First-principles data

crystal, symmetry, case, functional, remark, isotropic hyperfine parameter a(⁶⁹Ga) [MHz], "b(⁶⁹Ga) (axial hf term, A∥ = a + 2b) [MHz]"
wurtzite gallium nitride, P63mc, "Mg–vacancy defect pair (Mg_Ga–V_Ga), charge -1, spin 3/2, about C1 symmetry, nucleus: Ga with 4 N at 1.89 to 1.96 Å, 1.89 Å from the atom with the most spin", DFT-HSE06, the isotropic part lacks core polarization, -36.7, 0.75